r2SCAN+U predicts that K2LiCoF6 (No. 71) has an electron DOS effective mass of 14 m0, a Nc at room temperature of 1.2e+21 cm^-3, a splitting between the lowest CB and the next like-spin CB of 0.16 eV, a mh* of 25 m0, a valence-band density-of-states effective mass of 17 m0 and an effective valence band density of states (300 K) of 1.8e+21 cm^-3. r2SCAN+rVV10 predicts that K3ReS4 (No. 36) has an electron DOS effective mass of 2.5 m0, a Nc at room temperature of 1e+20 cm^-3, a splitting between the lowest CB and the next like-spin CB of 0.07 eV, a mh* of 5.1 m0, a valence-band density-of-states effective mass of 9.7 m0 and an effective valence band density of states (300 K) of 7.6e+20 cm^-3. DFT-r2SCAN gives TaGaAl (Cmcm) an ωp of 4.60 eV, an RMS Fermi velocity of 6.78 ×10⁵ m/s, a resistivity–mean free path product (ρλ) of 16.5 ×10⁻¹⁶ Ω m², a min. plasma freq. of 3.75 eV, an ωp,max of 5.76 eV and a ρ × λ (best axis) of 10.6 ×10⁻¹⁶ Ω m². DFT-r2SCAN predicts that calcium metaborate (No. 60) has a mean net atomic charge of Ca from Bader analysis of 1.66 e, a mean net atomic charge of B from Bader analysis of 2.42 e and a mean net atomic charge of O from Bader analysis of -1.63 e.